Calculated properties

Ni2InSn3 [No. 132] | DFT-PBEsol | mean atomic volume 19.5 Å^3/atom
TiRuFe2 [No. 123] | PBEsol+DMFT (remark: not the ground state) | calculated VBM–CBM gap 0.00 eV
Mn2InTaO6 [No. 146] | r²SCAN-L | total magnetic moment per atom 0.00 μB per atom
CaRuNi3O8 [No. 166], lattice parameters set to BaRuNi3O8 values | DFT-PBEsol | total magnetic moment per atom 0.14 μB per atom